Calculated properties

PBEsol gives a (100)-oriented slab of Co3Si (about 8 Å thick, with Rh for the outermost Co) a density of states within about 0.2 eV of the Fermi energy of 1.148 states/eV per atom, a spin polarization near EF of -8.40 % and a maximum local spin moment of 0.941 μB. LDA+SOC predicts that monoclinic Ti4Ge2SnPb in P2/m has a calculated VBM–CBM gap of 0.00 eV. LDA gives lead replacing phosphorus (Pb_P) (site 5 of 7) in monoclinic Ag3P11 in Cm (1 in 22) an energy of substitution of 1.03 eV. HSE12 gives tetragonal BiAu2Y2(100) surface in P4/mbm (3.9 Å film) (remark: doubtful: it includes the strain energy of another functional's geometry) a γ_surf of 0.87 J m-2.